## amorphous InGaZnO$_4$ generated with a cooling rate of 270 K/ps, Zn atom (bonded to 3 O; to 4 O without the defect; 2.34 Å from the defect) at an O vacancy holding two H (charge 0; as two H on metals; the missing O was bonded to 2 In, 1 Ga and 1 Zn; nearest metals Ga at 1.8 Å, In at 2.2 Å, In at 2.3 Å, Zn at 2.3 Å and In at 3.6 Å)
LAK on r2SCAN geometries results
remark: such values missed their lab check; a learned potential made the glass
quadrupole coupling C_Q of ⁶⁷Zn: 48.1 MHz